- PrIrGe2 (Immm): DFT-r2SCAN electrons per atom (filled shells, Ge 4p) 2.7, band centre from the Fermi level (filled shells, Ge 4p) -3.11 eV
- Bi25FeO39 (R3): r²SCAN+U effective density of valence states at 300 K 1.8e+20 per cm³, distance to the next valence band of its spin 0.00 eV, distance to the valence top of the other spin 0.03 eV
- Ti2MoGe (P4/mmm): DFT-r2SCAN mean Bader basin volume (Ti) 10.5 Å³, mean Bader basin volume (Mo) 20.2 Å³, mean Bader basin volume (Ge) 20.3 Å³
- Hg3HfTe2F6 (P-3m1): r²SCAN+rVV10 mean Bader charge (Hg) 0.40 e, mean Bader charge (Hf) 2.90 e, mean Bader charge (Te) 0.30 e, mean Bader charge (F) -0.78 e
- Ba3Ag4Ga4 (Immm): DFT-r2SCAN colour CIELAB (L*) 86, colour CIELAB (a*) -3, colour CIELAB (b*) 10, colour CIELAB (C*) 10
- RbSrFe2Br8 (P1): DFT-HSE06 calculated least direct gap 1.53 eV
- LiTlAl2Br8 (P-3): r²SCAN+rVV10 mean Bader charge (Li) 0.91 e, mean Bader charge (Tl) 0.78 e, mean Bader charge (Al) 2.36 e, mean Bader charge (Br) -0.80 e
- 2H-VSe2 (P63/mmc): r²SCAN+rVV10 net moment 0.00 μB/atom
- Cs2Mg5Sn3 (I4/mmm): DFT-r2SCAN absorption of a small sphere in water (400 to 700 nm) 9.2 μm²/μm³, absorption of a small sphere in water (700 to 1350 nm) 2.0 μm²/μm³
- Ta6CoGa2 (P-62m): DFT-r2SCAN electrons per atom (filled shells, Ga 4p) 2.5, band centre from the Fermi level (filled shells, Ga 4p) -3.05 eV
- BaSrLa2 (P4mm): DFT-r2SCAN absorption of a small sphere in water (400 to 700 nm) 31 μm²/μm³, absorption of a small sphere in water (700 to 1350 nm) 5.1 μm²/μm³
- Rb2Nb3Cl9 (C2/m): DFT-HSE06 calculated least direct gap 1.59 eV, calculated band gap with spin-orbit coupling 1.53 eV
- Ba2RuZn4 (I4/mmm): DFT-r2SCAN elastic constant (C11) 78.6 GPa, elastic constant (C12) 29.9 GPa, elastic constant (C13) 18.1 GPa, elastic constant (C33) 55.4 GPa, elastic constant (C44) 5.2 GPa, elastic constant (C66) 14.1 GPa
- Cs2MnRhH6 (P-3m1): DFT-r2SCAN states at the Fermi level per eV per atom of its element (Mn 3d) 0.51, states at the Fermi level per eV per atom of its element (Rh 4d) 0.52, states at the Fermi level per eV per atom of its element (H 1s) 0.085
- C17H14O6 (P-1): r²SCAN+rVV10 mean Bader basin volume (C) 9.3 Å³, mean Bader basin volume (H) 5.6 Å³, mean Bader basin volume (O) 15.0 Å³
- Pu2Pt (Pnma): DFT-r2SCAN states at Fermi level with spin-orbit coupling 2.10 per eV per atom
- Au7ZnIn2Sb2 (I4/mmm): DFT-r2SCAN mean Bader charge (Au) -0.45 e, mean Bader charge (Zn) 0.68 e, mean Bader charge (In) 0.71 e, mean Bader charge (Sb) 0.52 e
- BaYCuSeS2 (Cmcm): DFT-r2SCAN (remark: elastically unstable) density 4.89 g/cm³
- Cu2NiPSe4 (P1): DFT-HSE06 calculated least direct gap 0.56 eV
- Cs4SrPb3F12 (Im-3m): DFT-r2SCAN electrons per atom (filled shells, F 2p) 5.7, band centre from the valence band top (filled shells, F 2p) -3.47 eV
- BaSb2Se4 (P2_1/c): r²SCAN+rVV10 energy above hull 0.0 meV/atom, cohesive energy 3.60 eV/atom, density 5.59 g/cm³, formation energy with spin-orbit coupling -0.938 eV/atom
- Cs3Er2Br9 (R-3c): r²SCAN+rVV10 bulk modulus 16 GPa
- Tl4HgBr6 (P4/mnc): r²SCAN+rVV10 nearest neighbours (Hg–Br) 2.55 Å, nearest neighbours (Tl–Br) 3.26 Å
- SrAl2SiS6 (C2/c): r²SCAN+rVV10 gap slope with pressure -41.8 meV/GPa, calculated gap slope with log volume 1.25 eV, calculated least direct gap slope with log volume 1.25 eV, hydrostatic bulk modulus 29.9 GPa